At the HSE06+D3(BJ) level, a sheet of Ti2SbTe2 in R-3m (2 layers) shows a calculated band gap of 0.00 eV.